DFT results

With VASP (PBEsol), we obtain for InAs, doped with 10^18.85 cm⁻³ Zn, grown at 900 °C with anion share 0.54 (remark: in holes, at the solubility limit) a base-10 logarithm of the doping limit per cm³ of 20.60.
With our DFT code (r2SCAN), we obtain for magnesium-doped InP containing 15 mol% AlP, with a dopant concentration of 10^18.3 cm⁻³, after growth in 10^−1 bar of hydrogen at 720 °C and anion share 0.9 followed by annealing at 550 °C (remark: in holes, at the solubility limit) a base-10 logarithm of the doping limit per cm³ of 17.81.
With VASP (PBEsol with hybrid band edges), we obtain for GaSb, doped with 10^19.9 cm⁻³ Zn, grown at 700 °C with anion share 1 and 10^−1 bar of hydrogen, annealed at 400 °C (remark: in holes, at the solubility limit) a base-10 logarithm of the doping limit per cm³ of 20.49.
Calculations on 10^19.78 cm⁻³ Ga-doped germanium grown at a temperature of 700 °C with our DFT code (r2SCAN) (remark: in holes, at the solubility limit) yield a base-10 logarithm of the doping limit per cm³ of 20.82.
With our DFT code (r2SCAN), we obtain for 15% CdTe-alloyed ZnTe:P (N_P = 10^17 cm⁻³, T$_{growth}$ = 1000 °C, anion share = 0) (remark: in holes, at the solubility limit) a base-10 logarithm of the doping limit per cm³ of 20.29.
Calculations on CuAlO$_2$ doped to 10^20.6 cm⁻³ with magnesium, grown at 910 °C in 10^0 bar of hydrogen with anion and copper shares of 0.7 and 1 respectively, and subsequently annealed at 600 °C with our DFT code (r2SCAN) (remark: hydrogen from H2 or its compound with the anion, whichever gives it the lower chemical potential; in holes, at the solubility limit) yield a base-10 logarithm of the doping limit per cm³ of 20.63.
Calculations on silicon containing 10^20.25 boron atoms per cm³, grown in a 10^−1 bar hydrogen atmosphere at 1200 °C and then heat-treated at 300 °C with VASP (PBEsol) (remark: in holes, at the solubility limit) yield a base-10 logarithm of the doping limit per cm³ of 20.22.
With HSE (32% exact exchange) defect energies with charge neutrality, we obtain for Si-doped AlGaN (30% Al, [Si] = 10^19.25 cm⁻³) grown at 1200 °C with Δμ(N) = −1 eV (remark: the most electrons that any dose of the donor gives) a base-10 logarithm of the doping limit per cm³ of 19.76.
Calculations on 10^20.47 cm⁻³ B-doped germanium grown at a temperature of 900 °C with VASP (PBEsol) (remark: in holes, at the solubility limit) yield a base-10 logarithm of the doping limit per cm³ of 19.72.
With HSE06 defect energies in mass action, we obtain for 4H-SiC, doped with 10^17.75 cm⁻³ Al, grown at 1550 °C with anion share 1 (remark: in holes, at the solubility limit) a base-10 logarithm of the doping limit per cm³ of 18.18.
With VASP (PBEsol), we obtain for GaSb grown at 500 °C (anion share 0.8) with Be at a doping level of 10^19.72 cm⁻³ (remark: in holes, at the solubility limit) a base-10 logarithm of the doping limit per cm³ of 20.32.
Calculations on SnSe grown at 500 °C (anion share 1) with Na at a doping level of 10^20.4 cm⁻³ with VASP (PBEsol with hybrid band edges) (remark: in holes, at the solubility limit) yield a base-10 logarithm of the doping limit per cm³ of 20.05.
With VASP (PBEsol with hybrid band edges), we obtain for Si, doped with 10^20.16 cm⁻³ Ga and 10^20.1 cm⁻³ Sn, grown at 1200 °C (remark: in holes, at the solubility limit) a base-10 logarithm of the doping limit per cm³ of 20.05.
With VASP (PBEsol with hybrid band edges), we obtain for SnS, doped with 10^18.35 cm⁻³ Na, grown at 250 °C with anion share 1 and 10^−2 bar of hydrogen, annealed at 250 °C (remark: hydrogen from H2 or its compound with the anion, whichever gives it the lower chemical potential; in holes, at the solubility limit) a base-10 logarithm of the doping limit per cm³ of 19.51.
Calculations on GaP grown at 800 °C (anion share 0.55) with Be at a doping level of 10^19.8 cm⁻³ with our DFT code (r2SCAN) (remark: in holes, at the solubility limit) yield a base-10 logarithm of the doping limit per cm³ of 19.84.
Calculations on zinc-doped AlSb containing 28 mol% GaSb, with a dopant concentration of 10^19.35 cm⁻³, after growth in 10^−1 bar of hydrogen at 700 °C and anion share 0.4 followed by annealing at 450 °C with our DFT code (r2SCAN) (remark: in holes, at the solubility limit) yield a base-10 logarithm of the doping limit per cm³ of 20.37.
Calculations on ZnTe, doped with 10^17 cm⁻³ P, grown at 400 °C with anion share 0.3 with VASP (PBEsol) (remark: in holes, at the solubility limit) yield a base-10 logarithm of the doping limit per cm³ of 19.13.
With HSE06 defect energies with mass action, we obtain for tantalum-doped MoS$_2$ containing 10 mol% WS$_2$, with a dopant concentration of 10^20.59 cm⁻³, after growth in 10^−2 bar of hydrogen at 1100 °C and anion share 0.7 followed by annealing at 500 °C (remark: hydrogen from H2 or its compound with the anion, whichever gives it the lower chemical potential; in holes, at the solubility limit) a base-10 logarithm of the doping limit per cm³ of 20.78.
Calculations on Ge, doped with 10^20 cm⁻³ Ga and 10^20.3 cm⁻³ Sn, grown at 900 °C with VASP (PBEsol with hybrid band edges) (remark: in holes, at the solubility limit) yield a base-10 logarithm of the doping limit per cm³ of 20.67.
With HSE (25% exact exchange, 33% in cubic BN) defect energies in mass action, we obtain for BAs, doped with 10^18.8 cm⁻³ Be, grown at 900 °C with anion share 1 (remark: in holes, at the solubility limit) a base-10 logarithm of the doping limit per cm³ of 18.97.
With VASP (PBEsol), we obtain for beryllium-doped GaAs containing 20 mol% InAs, with a dopant concentration of 10^19.6 cm⁻³, after growth in 10^−1 bar of hydrogen at 900 °C and anion share 0.62 followed by annealing at 725 °C (remark: in holes, at the solubility limit) a base-10 logarithm of the doping limit per cm³ of 20.76.
Calculations on CdTe grown at 420 °C (anion share 0.2) with As at a doping level of 10^18 cm⁻³ with our DFT code (r2SCAN) (remark: in holes, at the solubility limit) yield a base-10 logarithm of the doping limit per cm³ of 18.69.
With our DFT code (r2SCAN), we obtain for BP grown at 1100 °C (anion share 0.24) with Be at a doping level of 10^18.95 cm⁻³ (remark: in holes, at the solubility limit) a base-10 logarithm of the doping limit per cm³ of 19.48.
With VASP (PBEsol), we obtain for Si co-doped with In (10^18 cm⁻³) and Sb (10^19.8 cm⁻³) and grown at 900 °C (remark: in holes, at the solubility limit) a base-10 logarithm of the doping limit per cm³ of 12.08.